Computed values

According to LDA, MgCN2 (R-3m, rhombohedral) ((0001)-plane biaxial strain: +1.5%) has a calculated min. direct gap of 4.351 eV.